Calculations on SrMg2Se3 (#36) with r2SCAN, of the electrons alone, at long wavelengths yield an index of refraction of 2.027 and a Δn of 0.049.